Calculated properties

trigonal SnTlCsF6 (P3m1, no. 156); DFT (PBE) (remark: doubtful); directionally averaged hole effective mass (harmonic mean): 3.124 m₀
orthorhombic Ta3Sr2BaO9 (Cmmm, no. 65); MACE-MPA-0 (machine-learned potential); Hill-averaged shear modulus GH: 70.94 GPa; E_Hill: 187.5 GPa; isotropic Poisson ratio (VRH): 0.322; polycrystalline longitudinal sound velocity: 5.765 km/s; transverse elastic wave velocity in the polycrystal: 2.956 km/s; Debye temperature derived from elastic moduli: 412.7 K
Hf2VN3 (P2/m), -2.4% biaxial strain in the (001) plane; DFT (PBEsol); distance from hafnium to the furthest atom in its first coordination sphere: 2.231 Å; perpendicular strain ε⊥ along the (001) normal: 2.013 %
tetragonal Zr2LaKO6 (I-42m, no. 121); LAK (remark: doubtful: it includes the strain energy of another functional's geometry); formation energy: -3.56 eV/atom